Computed values

CoSb2O3Br2 (P-1)
functional: r²SCAN+U+rVV10
Vzz(Co): -6.14 ×10²¹ V/m²
electric field gradient asymmetry η at the cobalt nucleus: 0.43
absolute value of the nuclear quadrupole coupling constant of cobalt: 62.3 MHz
maximum cobalt nuclear quadrupole resonance (NQR) frequency: 13.1 MHz